Calculated properties

| crystal | case | functional | remark | EB(Al 2p3/2) (adsorbate-free surface E_vac = 0, calibrated to one experimental line) [eV] |
|---|---|---|---|---|
| amorphous Al2O3 with 7.2 F atoms/nm² | surface Al atom (bonded to F and 3 O; 1.6 Å below the adsorbate-free surface's top heavy atom) beside intact adsorbed AlMe2Cl, adsorbed at a surface density of 0.90 × 10¹⁴ per cm² | r2SCAN ΔSCF on r2SCAN+rVV10 geometries | its lab check passed, but had no case like this; one small patch, and a learned potential made the glass; the surface is metastable, as it has a lower form; its calibration, in a metal, may not carry over; a bond of the surface opens | 81.05 |